Calculated properties

Q: What does r²SCAN+D3 give for a-As–Sb–Se (13 at.% As, 10 at.% Sb and 77 at.% Se) (remark: a learned potential made the glass; the network and its density may be an artifact of the potential)?
A: The calculated gap without tail states is 1.569 eV.

Task: estimate the DFT-HSE06 result for a-Sb–S (18 at.% Sb and 82 at.% S) (remark: a learned potential made the glass; the network and its density may be an artifact of the potential).
Answer: calculated gap without tail states 2.712 eV

Q: What does DFT-HSE06 give for a-Si–Sb–S (11 at.% Si, 18 at.% Sb and 71 at.% S) (remark: a learned potential made the glass; the network and its density may be an artifact of the potential)?
A: The calculated gap without tail states is 2.931 eV.

Q: What does DFT-HSE06 give for amorphous Sb18Si17Se33.1S31.9 (remark: a learned potential made the glass; the network and its density may be an artifact of the potential)?
A: The calculated gap without tail states is 2.769 eV.